{"compound": "In2MoO6", "space_group": "P42/mnm, no. 136", "system": "In_Mo defect", "method": "r²SCAN with HSE06 band edges", "(0/1−) thermodynamic transition level above the valence band edge [eV]": 0.97, "(0/1−) thermodynamic transition level below the conduction band edge [eV]": 1.34, "(1−/2−) thermodynamic transition level above the valence band edge [eV]": 0.99, "(1−/2−) thermodynamic transition level below the conduction band edge [eV]": 1.32, "(2−/3−) thermodynamic transition level above the valence band edge [eV]": 1.39, "(2−/3−) thermodynamic transition level below the conduction band edge [eV]": 0.93}
{"compound": "Zr3O3N2", "space_group": "Cm, no. 8", "system": "v_N defect, 2a (0.56, 0, 0.36)", "method": "r²SCAN with HSE06 band edges", "remark": "further charges may be stable", "(3+/2+) thermodynamic transition level above the valence band edge [eV]": 1.70, "(3+/2+) thermodynamic transition level below the conduction band edge [eV]": 2.18, "(2+/1+) thermodynamic transition level above the valence band edge [eV]": 2.21, "(2+/1+) thermodynamic transition level below the conduction band edge [eV]": 1.67}